Compound, Space group, System, Theory, Remark, Bulk modulus [GPa]
monoclinic CsH₃Cd₂S₂O₁₀, "C2/m, No. 12", with the lattice vectors of CsH₃Cu₂S₂O₁₀, PBEsol, -, 33
LaIr2Sn2, I4/mmm, on the lattice of LaIr2Ga2, PBEsol, -, 263
orthorhombic RhPS, "Pmn2₁, No. 31", -, PBEsol, -, 179
Mg2TiNbIr2Zn2, P-4m2, -, r2SCAN, -, 156
trigonal NbPt₄Se₈Te₂, "P3m1, No. 156", -, r2SCAN+D3(BJ), -, 42
Co3CuNi4, Cm, -, EAM (force field), -, 174
NiSe2, Pbca, on the lattice of PdSe2, PBEsol, -, 45
In8Pb2AsP3, Pm, -, PET-MAD-S 1.6 (machine-learned potential), -, 48
monoclinic AlB₅N₃P₃, "Cm, No. 8", -, PET-OMAD-S (machine-learned potential), -, 178
cubic CrMn₂Pd, "Fm-3m, No. 225", -, PET-OMat-S (machine-learned potential), doubtful: the cell is unstable against strain in DFT, 130
trigonal ordered Ba₀.₅Sr₀.₅HgP, "P-3m1, No. 164", -, MACE-MPA-0 (machine-learned potential), -, 39
SrTiH4, R-3m, -, HSE06, -, 73
CaLiGa3, I-4m2, -, PBEsol, -, 51
rhombohedral Sc₂SbS, "R-3m, No. 166", with the lattice vectors of Sc₂BiS, r2SCAN, -, 73
tetragonal Ti₂NbSb, "P4/mmm, No. 123", -, PET-OMat-S (machine-learned potential), -, 124
orthorhombic TaPt₂, "Immm, No. 71", -, PET-OMat-S (machine-learned potential), -, 246